Calculated properties

Calculations on Ru<sub>3</sub>Zr<sub>2</sub>Sb<sub>2</sub> (R3m) with r2SCAN meta-GGA yield a shortest Ru–Sb distance of 2.71 Å and a shortest Zr–Ru distance of 2.71 Å.
Calculations on CrGeOS (Cm) with r2SCAN meta-GGA yield a shortest Ge–O distance of 1.81 Å, a shortest Cr–O distance of 2.00 Å and a shortest Ge–S distance of 2.46 Å.
Calculations on Pu<sub>2</sub>ThNa<sub>3</sub>Se<sub>6</sub> (C2/m) with r²SCAN+rVV10 yield a shortest Th–Se distance of 2.92 Å, a shortest Pu–Se distance of 2.96 Å and a shortest Na–Se distance of 3.01 Å.
Calculations on Ti<sub>3</sub>SCl<sub>7</sub> (P3) with r²SCAN+U+rVV10 yield a shortest Ti–Cl distance of 2.39 Å and a shortest Ti–S distance of 2.41 Å.
With r2SCAN meta-GGA, we obtain for RhLa<sub>3</sub>Sr (P6<sub>3</sub>/mmc) a shortest La–Rh distance of 2.88 Å and a shortest Sr–La distance of 4.06 Å.
Calculations on VEuSi<sub>2</sub>O<sub>7</sub> (C2) with r²SCAN+U yield a shortest Si–O distance of 1.61 Å, a shortest V–O distance of 1.92 Å and a shortest Eu–O distance of 2.29 Å.
Calculations on Na<sub>3</sub>In<sub>2</sub>P<sub>3</sub>O<sub>12</sub> (C2/c) with r2SCAN meta-GGA yield a shortest P–O distance of 1.51 Å, a shortest In–O distance of 2.09 Å and a shortest Na–O distance of 2.37 Å.
Calculations on rhombohedral ScAlCr₂S₆ (R3) with r2SCAN meta-GGA yield a shortest Al–S distance of 2.39 Å, a shortest Cr–S distance of 2.39 Å and a shortest Sc–S distance of 2.53 Å.
With r2SCAN meta-GGA, we obtain for Mn2Fe2NiIrAl2 (P-4m2) a shortest Fe–Al distance of 2.48 Å, a shortest Mn–Fe distance of 2.48 Å, a shortest Ni–Al distance of 2.48 Å and a shortest Mn–Ir distance of 2.60 Å.
Calculations on C<sub>17</sub>H<sub>12</sub>O<sub>3</sub>S (P2<sub>1</sub>) with r²SCAN+rVV10 yield a shortest H–O distance of 0.99 Å, a shortest C–H distance of 1.08 Å, a shortest C–O distance of 1.22 Å, a closest C–C contact distance of 1.36 Å and a shortest C–S distance of 1.76 Å.
With r²SCAN+rVV10, we obtain for C<sub>15</sub>H<sub>12</sub>Br<sub>2</sub>O<sub>3</sub> (P-1) a shortest C–H distance of 1.08 Å, a shortest C–O distance of 1.23 Å, a closest C–C contact distance of 1.38 Å and a shortest C–Br distance of 1.89 Å.
Calculations on Au<sub>4</sub>SrBa<sub>4</sub> (C2/m) with r2SCAN meta-GGA yield a shortest Ba–Au distance of 3.24 Å and a shortest Sr–Au distance of 3.24 Å.
Calculations on MoW<sub>6</sub> (R-3) with r2SCAN meta-GGA yield a shortest W–Mo distance of 2.74 Å and a closest W–W contact distance of 2.74 Å.
Calculations on Sc2GaAl3 (Fmmm) with r2SCAN meta-GGA yield a shortest Ga–Al distance of 2.53 Å and a shortest Sc–Al distance of 3.00 Å.
Calculations on MoBrCl<sub>3</sub> (P-1) with r²SCAN+U+rVV10 yield a shortest Mo–Cl distance of 2.31 Å and a shortest Mo–Br distance of 2.59 Å.
With r2SCAN meta-GGA, we obtain for Ag<sub>2</sub>N<sub>11</sub>H<sub>3</sub> (P2<sub>1</sub>/c) a shortest N–H distance of 1.02 Å, a closest N–N contact distance of 1.31 Å and a shortest Ag–N distance of 2.11 Å.
With r²SCAN+U, we obtain for CoF3 (C2/c) a shortest Co–F distance of 1.86 Å.
Calculations on HfCu<sub>2</sub>Se<sub>2</sub>S (C2/m) with r2SCAN meta-GGA yield a shortest Cu–S distance of 2.34 Å, a shortest Cu–Se distance of 2.40 Å and a shortest Hf–S distance of 2.50 Å.
With r2SCAN meta-GGA, we obtain for Sn<sub>3</sub>GaPt<sub>4</sub>La<sub>2</sub> (P-4m2) a shortest Pt–Sn distance of 2.61 Å, a shortest Pt–Ga distance of 2.62 Å and a shortest La–Ga distance of 3.46 Å.
With r²SCAN+rVV10, we obtain for HfTlCsBr<sub>6</sub> (P-31c) a shortest Hf–Br distance of 2.61 Å, a shortest Tl–Br distance of 3.30 Å and a shortest Cs–Br distance of 3.52 Å.
Calculations on NaW<sub>7</sub>O<sub>25</sub>P<sub>2</sub> (P1) with r²SCAN+U yield a shortest P–O distance of 1.52 Å, a shortest W–O distance of 1.78 Å and a shortest Na–O distance of 2.41 Å.
Calculations on BeKP (Pnma) with r2SCAN meta-GGA yield a shortest Be–P distance of 2.11 Å and a shortest K–Be distance of 3.23 Å.
With r²SCAN+U+rVV10, we obtain for CoAsO<sub>4</sub> (C2/m) a shortest As–O distance of 1.80 Å and a shortest Co–O distance of 1.90 Å.
With r2SCAN meta-GGA, we obtain for Ga<sub>5</sub>Sc<sub>6</sub>Sb (Cmmm) a closest Ga–Ga contact distance of 2.85 Å, a shortest Sc–Ga distance of 2.90 Å and a shortest Sc–Sb distance of 3.03 Å.